Calculated properties

| Formula | Case | Theory | Remark | Lattice contribution to the thermal conductivity at 200 K [W/m·K] | Lattice contribution to the thermal conductivity at 400 K [W/m·K] | Lattice contribution to the thermal conductivity at 600 K [W/m·K] |
|---|---|---|---|---|---|---|
| diamond cubic silicon | point defect N_i, 1×10²⁰ cm⁻³ of defects in the -1 charge state, neglecting phonon-carrier scattering | r2SCAN + T-matrix and Boltzmann transport | this method missed its lab check on dopants that give free carriers; rough, as an atom is too loosely held to be harmonic; its structure depends on the supercell's size | 154 | 75.9 | 51.4 |